Calculated properties

Q: What does r²SCAN give for Co6B [Cmcm, #63]?
A: The site magnetic moment (max.) is 2.06 μ_B, the magnetization is 1.71 T, the abs((N_↑ − N_↓)/(N_↑ + N_↓)) at EF is 67 % and the energy of the lowest non-ferromagnetic order relative to the ferromagnetic state is 128 meV per magnetic atom.

Q: What does r²SCAN give for Fe8Rh3Pd [P4/nmm, #129] (remark: the magnetic order is undecided)?
A: The site magnetic moment (max.) is 3.17 μ_B, the magnetization is 2.04 T, the abs((N_↑ − N_↓)/(N_↑ + N_↓)) at EF is 53 % and the energy of the lowest non-ferromagnetic order relative to the ferromagnetic state is -1 meV per magnetic atom.